Crystal; Space group; System; Theory; Remark; Result
Tl2GeSe3; P-1; As substituting for Se (site 2 of 3), 1 in 18; SCAN+rVV10; doubtful: it includes the strain energy of another functional's geometry; substitution energy 1.89 eV
TaMnCo2; Fm-3m, no. 225; (110) slab, 4.2-Å-thick slab; hybrid DFT (HSE06); doubtful: it includes the strain energy of another functional's geometry; surface energy 2.63 J m⁻²